First-principles data

SnTaO$_{3}$ (C2), Ag interstitial defect by a hydrogen-like model (on r²SCAN's band mass) (remark: a hydrogen-like estimate) -> E$_{C}$ − E$_{D}$ (HSE06) 0.00 eV, HSE06 energy separation between the deepest defect level and the nearest band edge 0.01 eV
Bi2W3O10(TeO3)2 (C2/c), Bi on Te's site by the study of a defect in HSE06 (with r²SCAN's lattice and size correction) -> E$_{C}$ − E$_{D}$ (HSE06) 3.18 eV, defect acceptor charge transition level (CTL) relative to E$_{V}$ from the HSE06 hybrid functional 1.15 eV, HSE06 energy separation between the deepest defect level and the nearest band edge 1.15 eV
In$_{6}$WO$_{12}$ (R$\bar{3}$), N interstitial defect by the study of a defect in HSE06 (with r²SCAN's lattice and size correction) -> E$_{C}$ − E$_{D}$ (HSE06) 1.37 eV, defect acceptor charge transition level (CTL) relative to E$_{V}$ from the HSE06 hybrid functional 2.46 eV, HSE06 energy separation between the deepest defect level and the nearest band edge 1.53 eV
BaSm$_{5}$Al$_{3}$Si$_{9}$ON$_{20}$ (P1), Au interstitial defect by the study of a defect in HSE06 (with r²SCAN's lattice and size correction) (remark: 4f levels left out) -> E$_{C}$ − E$_{D}$ (HSE06) 2.10 eV, defect acceptor charge transition level (CTL) relative to E$_{V}$ from the HSE06 hybrid functional 1.95 eV, HSE06 energy separation between the deepest defect level and the nearest band edge 1.95 eV
β-silicon nitride, substitutional Te on the N site by the study of a defect in HSE06 (with r²SCAN's lattice and size correction) -> E$_{C}$ − E$_{D}$ (HSE06) 1.83 eV, defect acceptor charge transition level (CTL) relative to E$_{V}$ from the HSE06 hybrid functional 3.94 eV, HSE06 energy separation between the deepest defect level and the nearest band edge 1.83 eV
ZnBe$_{2}$Se$_{3}$ (Cc), substitutional Sn on the Se site by the study of a defect in HSE06 (on r²SCAN's structures) -> E$_{C}$ − E$_{D}$ (HSE06) 2.28 eV, defect acceptor charge transition level (CTL) relative to E$_{V}$ from the HSE06 hybrid functional 2.06 eV, HSE06 energy separation between the deepest defect level and the nearest band edge 1.47 eV
ordered BeGeAs$_{1.5}$P$_{0.5}$ (C2), substitutional Nb on the Ge site by the study of a defect in HSE06 (with r²SCAN's lattice and size correction) -> E$_{C}$ − E$_{D}$ (HSE06) 1.26 eV, defect acceptor charge transition level (CTL) relative to E$_{V}$ from the HSE06 hybrid functional 0.89 eV, HSE06 energy separation between the deepest defect level and the nearest band edge 0.43 eV
ordered Ga$_{0.75}$Al$_{0.25}$N (Pm), substitutional Tc on the Ga site by the study of a defect in HSE06 (with r²SCAN's lattice and size correction) -> E$_{C}$ − E$_{D}$ (HSE06) 1.19 eV, HSE06 energy separation between the deepest defect level and the nearest band edge 1.66 eV
ordered Mg$_{0.5}$Cd$_{0.25}$Zn$_{0.25}$Se (I$\bar{4}$2m), substitutional Sn on the Zn site by the study of a defect in HSE06 (with r²SCAN+rVV10's lattice and size correction) -> E$_{C}$ − E$_{D}$ (HSE06) 1.02 eV, HSE06 energy separation between the deepest defect level and the nearest band edge 1.35 eV
Ag2CuAsO4 (P1), Pt on Ag's site by the study of a defect in HSE06 (with r²SCAN's lattice and size correction) -> E$_{C}$ − E$_{D}$ (HSE06) 0.65 eV, HSE06 energy separation between the deepest defect level and the nearest band edge 0.41 eV
C2N2 (Pbca), Se on N's site by the study of a defect in HSE06 (with r²SCAN+rVV10's lattice and size correction) -> E$_{C}$ − E$_{D}$ (HSE06) 2.99 eV, defect acceptor charge transition level (CTL) relative to E$_{V}$ from the HSE06 hybrid functional 5.63 eV, HSE06 energy separation between the deepest defect level and the nearest band edge 2.99 eV
Zn$_{3}$Se$_{2}$S (Cc), substitutional Al on the Zn site by a hydrogen-like model (on r²SCAN's band mass) (remark: a hydrogen-like estimate) -> E$_{C}$ − E$_{D}$ (HSE06) 0.03 eV, HSE06 energy separation between the deepest defect level and the nearest band edge 0.03 eV